Calculated properties

At the DFT (PBEsol) level, Ca6Se3S2 in #12 shows a bulk modulus B_0 of 47 GPa.